The reaction Cu* + Cl* + HCOOH(g) → Cu(HCOO)* + HCl(g) at a top Cu atom (originally bonded to 3 Cl) on CuCl (110) surface (1.60 nm² cell) was studied in r²SCAN+rVV10 (remark: not checked against measurements; the whole slab distorted, so it may not be the real surface), where its energy of reaction for ligand uptake equals 0.64 eV.
A surface W atom (bonded to 10 W, and to C of the adsorbate; 0.1 Å above the adsorbate-free surface's top heavy atom; one of 2 alike) beside the adsorbed product of the step Ni(CO)4 → Ni(CO)3* + CO* on clean W(110) surface (coverage 0.88 per nm²) was studied in r²SCAN on r²SCAN+rVV10 geometries (remark: the product may have lower forms), where its ground-state QTAIM charge of W equals 0.36 e, its Bader atomic charge q(W) in the core-hole final state, hole charge counted equals -0.23 e and its initial-state W 4f7/2 CLS range over like atoms (max − min) equals 0.06 eV.
The (La_Hf–Y_Hf) defect complex in HZO (Pc) (polar orthorhombic phase, Hf and Zr in alternate (001) planes, charge -1, spin 1/2, about C1 symmetry, nucleus: Hf with 7 O at 2.05 to 2.19 Å, 3.12 Å from the atom with the most spin) was studied in PBEsol on HSE06 geometries (remark: this charge is never the stable one), where its site spin magnetisation (Voronoi-cell integration) equals -0.005 electrons.
The etch step (*O)2SiF2 + HF(g) → (*O)SiF3 + *OH (HF breaking the Si-O back bond; once the site has reacted with 1 HF) on a-SiO2 (1.4 free OH nm⁻²) (at the Si that starts bonded to F at 1.58, F at 1.58, O at 1.59 and O at 1.61 Å, whose 1.59 Å bond breaks, 1.45 nm² cell) was studied in RPBE//r²SCAN+rVV10 (remark: not checked against measurements; one patch of a glass that a learned potential made; one site of one small amorphous model; the surface is metastable, as it has a lower form), where its reactant adsorption energy (negative if bound) equals 0.05 eV.
the aqueous cleavage of the Sn-O bond of Sn(CH3)2(OH)-OSn(OH)2CH3 (a cluster model of a tin-oxo resist) by HF2⁻ (3 further explicit waters, etchant at 1 mol/L, a path on which the metal first binds the new group) was studied in PBE0-D3(BJ)/SMD//B3LYP-D4 (remark: this method missed its lab check; the change with temperature is unreliable; the metal has fewer neighbors than in many solids, so may react far more easily than its film; the metal may hold too few waters; ωB97M-V's barriers on metals are below measured ones; forms with a further bridge, which can be much lower, were left out), where its log10 of the pseudo-first-order Eyring rate constant per bond in s⁻¹ at 80 °C and 1 mol/L etchant equals 7.0.
the gas-phase oxidative addition Ir(EtCp)(CO) + NH3 → IrH(EtCp)(NH2)(CO) was studied in PBE0-D3(BJ) on a saddle from the learned potential OrbMol-v2 (remark: not checked against measurements; DFT didn't confirm this saddle; strong spin-orbit coupling is left out), where its transition-state electronic energy relative to the separated reactants, triplet path equals 147.7 kJ mol⁻¹.
The etch step H(g) → H (on its neighbour Si), with the surface's Ge-Si parted (the first reaction of H• near the Ge-Si dimer bond of (*Si)2(*SiF)GeF) on Si0.5Ge0.5(100)-(2×1), with one F on each dimer atom (near the site: one Si atom starts bonded to F at 1.59, Ge at 2.38, Ge at 2.39, Ge at 2.46 Å, 1.22 nm² cell) was studied in r²SCAN+rVV10 (remark: not checked against measurements; its electronic state is in doubt; one random arrangement of the alloy), where its reaction energy ΔEr from the isolated reactants to the product equals -1.33 eV.
the homogeneous gas-phase protolytic reaction between Pt(CH2CHCH2)2 and HBr producing Pt(CH2CHCH2)Br and CH3CHCH2 was studied in transition-state theory with Eckart tunneling on PBE0-D3(BJ)//ωB97X-D3(BJ) (remark: the same calculation in ωB97M-V missed its lab check on rates), where its base-10 logarithm of the limiting high-pressure rate constant k∞ in cm³ molecule⁻¹ s⁻¹ at 100 °C equals -19.0, its base-10 logarithm of the limiting high-pressure rate constant k∞ in cm³ molecule⁻¹ s⁻¹ at 200 °C equals -17.8, its base-10 logarithm of the limiting high-pressure rate constant k∞ in cm³ molecule⁻¹ s⁻¹ at 300 °C equals -17.0 and its base-10 logarithm of the limiting high-pressure rate constant k∞ in cm³ molecule⁻¹ s⁻¹ at 400 °C equals -16.3.